Crystal  Symmetry  Case  Theory  Static dielectric constant
ZnB₂GeO₆  R3̄, No. 148  -  r2SCAN meta-GGA  10.0
orthorhombic K$_2$PdO$_2$  Immm  -  DFT (PBEsol)  9.4
BeCd3S4  P-43m  -  DFT (PBEsol)  9.5
rhombohedral RbSrCaO$_6$I  R3  under 2.5 GPa pressure  r2SCAN meta-GGA  8.6